- Cd$_{2}$Hg$_{2}$S$_{3}$Se in P3m1, -1% biaxial strain in the (10-10) plane: PBE (remark: without LO-TO splitting) top zone-centre optical mode 274 cm⁻¹
- orthorhombic ZnSiN$_{2}$, +1% biaxial strain in the (010) plane: PBE (remark: without LO-TO splitting) top zone-centre optical mode 894 cm⁻¹
- Mg$_{2}$STe in P3m1: PBEsol (remark: without LO-TO splitting) top zone-centre optical mode 343 cm⁻¹
- Al$_{2}$NP in P3m1, -1.2% biaxial strain in the (10-10) plane: PBEsol (remark: without LO-TO splitting) top zone-centre optical mode 659 cm⁻¹
- SiSn in R-3m, +1% biaxial strain in the (11-20) plane: PBEsol (remark: without LO-TO splitting) top zone-centre optical mode 436 cm⁻¹
- sinoite (Si$_{2}$N$_{2}$O), +1% uniaxial strain along [001]: PBE (remark: without LO-TO splitting) top zone-centre optical mode 1042 cm⁻¹
- Ta$_{2}$WMoC$_{4}$ in Amm2: PBEsol (remark: without LO-TO splitting) top zone-centre optical mode 707 cm⁻¹
- YInN$_{2}$ in P4/mmm: PET-MAD-S 1.6 (machine-learned potential) (remark: without LO-TO splitting) top zone-centre optical mode 462 cm⁻¹